Computed values

At the r2SCAN-D4//ωB97X-D3(BJ) level, the gas-phase dissociative electron attachment e⁻ + GeH3Me → GeH2Me⁻ + H (remark: not checked against measurements) shows a thermodynamic threshold (T = 0 K) of 2.14 eV.
At the CCSD(T)//ωB97X-D3(BJ) level, gaseous GaOCl (name: chlorooxogallium) (remark: not checked against measurements) shows a first vertical ionization energy of 10.53 eV, an adiabatic ionization potential of 10.29 eV, a vertical electron affinity (VEA) of 0.76 eV, an electron affinity (adiabatic) of 1.73 eV and an anion vertical electron detachment energy (VEDE) of 2.78 eV.
At the r2SCAN meta-GGA level, cubic ZrHg3 in No. 221 (DFT-r2SCAN optimised crystal structure) (remark: the lattice has imaginary phonons at 295 K in one or more functionals) shows a resistivity–mean free path product, constant-λ approximation of 11.6 ×10⁻¹⁶ Ω m².
According to scalar-relativistic r2SCAN, an isolated system of one neutral lithium atom and one neutral arsenic atom (lowest-energy state found, μ > 0 for As(δ+) polarity) has a dipole moment with the atoms 0.1 Å apart of -0.42 D, a dipole moment with the atoms 0.125 Å apart of -0.26 D, a dipole moment with the atoms 0.15 Å apart of -0.22 D, a dipole moment with the atoms 0.2 Å apart of -0.33 D, a dipole moment with the atoms 0.25 Å apart of -0.50 D and a dipole moment with the atoms 0.3 Å apart of -0.68 D.